Compound	Space group	System	measured	Method	Remark	Result
BiCrGeO5	Pnnm	-	-	r2SCAN+U+rVV10	-	maximum on-site magnetic moment 2.39 Bohr magnetons; magnetisation μ0M 0.00 T; lowest energy among non-FM spin configurations, referenced to FM -16 meV per magnetic atom
Mo3O5	P-1	-	-	r2SCAN+U	-	mass density 6.05 g/cm3; E_compound − E_competing phases 373 meV atom⁻¹
MnAu6Zn	P6/mmm	-	-	r²SCAN	-	maximum on-site magnetic moment 4.26 Bohr magnetons; magnetisation μ0M 0.36 T; magnitude of the spin polarisation P at the Fermi energy 15 %; lowest energy among non-FM spin configurations, referenced to FM 15 meV per magnetic atom
TlFeTe2	Fdd2	-	-	r2SCAN+rVV10	-	atomic volume 32.6 Å³/atom
Sm2Au10Al13	I-4m2	-	-	r²SCAN	-	mass density 9.16 g/cm3; E_compound − E_competing phases 36 meV atom⁻¹; N(EF) 0.36 per eV per atom
CsCoO2	I-42d	-	-	r2SCAN+U	-	atomic volume 17.9 Å³/atom
Co2Rh	Pnma	-	-	r²SCAN	-	E_form 0.01 eV per atom
Co7Zn	Fm-3m	-	-	r²SCAN	-	compression modulus 193 GPa
V2SiO4	Pnma	-	-	r2SCAN+U	-	compression modulus 143 GPa
LaGaTcO5	Pbam	-	-	r²SCAN	-	E_form -2.54 eV per atom
Pd6Tl2H	P4/mmm	-	-	r²SCAN	-	shear modulus of elasticity 41 GPa; modulus of elasticity in tension 112 GPa
AlGeTaO6	P2/c	-	-	r2SCAN+U	-	atomic volume 10.2 Å³/atom
Co2BeSi	Fm-3m	-	-	r²SCAN	-	compression modulus 241 GPa
Y2FeRuO7	Imma	-	-	r2SCAN+U	-	maximum on-site magnetic moment 3.95 Bohr magnetons; magnetisation μ0M 0.18 T; magnitude of the spin polarisation P at the Fermi energy 100 %; lowest energy among non-FM spin configurations, referenced to FM -149.6 meV per magnetic atom
LiAlH4	P21/c	-	LiAlH4 (monoclinic, P21/c): formation enthalpy -117 kJ/mol (298.15 K)	r2SCANh	-	E_form -0.24 eV per atom
Cu5MoO4	P-1	-	-	r²SCAN	-	atomic volume 11.3 Å³/atom
Sn3Si3Bi	P3	-	-	r²SCAN	-	atomic volume 29.4 Å³/atom
SrHgSn	F-43m	-	-	r2SCAN+rVV10	-	compression modulus 44 GPa
Al2ZrO5	Pmmn	-	-	r2SCAN, Reuss's bound at 300 K	-	Reuss bulk modulus KR at 300 K (r2SCAN) 149.5 GPa
Ca2NiMoO6	P4/mmm	-	-	r2SCAN+U	-	maximum on-site magnetic moment 1.48 Bohr magnetons; magnetisation μ0M 0.00 T; magnitude of the spin polarisation P at the Fermi energy 0.00 %; lowest energy among non-FM spin configurations, referenced to FM -7 meV per magnetic atom
SrCa2In2N4	Cm	-	-	r²SCAN	-	net spin moment 0.00 Bohr magnetons per atom
ErMo3	P21/m	-	-	r²SCAN	4f levels left out	calculated band gap Eg 0.00 eV
KSrBe2(BO3)2F	P63/m	-	-	r²SCAN	-	mass density 3.14 g/cm3; E_compound − E_competing phases 4 meV atom⁻¹; cohesive energy (E_coh) 6.07 eV per atom
Si2O3NH	R3m	-	-	a learned potential, on a structure that the potential relaxed and DFT didn't	-	volume after relaxation with a machine-learning interatomic potential instead of DFT 15.33 Å³/atom; MLFF formation energy E_form of the MLFF-optimised structure without DFT re-optimisation -2.295 eV per atom; ML-potential decomposition energy (negative if stable, structure relaxed by the potential and not by DFT) 26 meV atom⁻¹
NdTi5Sb	P21/m	-	-	r²SCAN	-	atomic volume 21.6 Å³/atom
Sr2YMnO5	Pnma	-	-	r2SCAN+U	-	mass density 5.30 g/cm3; E_compound − E_competing phases 114 meV atom⁻¹
Mn2Pd6B	P4/mmm	-	-	r²SCAN	-	atomic volume 14.4 Å³/atom
In2WO3	R-3	-	-	r²SCAN	-	calculated Eg (direct) 1.25 eV
Cu3Ga2P4	Amm2	-	-	r2SCAN+rVV10	-	E_form -0.27 eV per atom
Ba3Zn3N4	Cm	ISPIN = 1	-	r²SCAN	-	atomic volume 20.6 Å³/atom
RbAgSnBi2	Pnma	-	-	r2SCAN+rVV10	-	E_form -0.16 eV per atom
Al2Mo4O9	C2/m	-	-	r2SCAN+U	-	E_form -2.37 eV per atom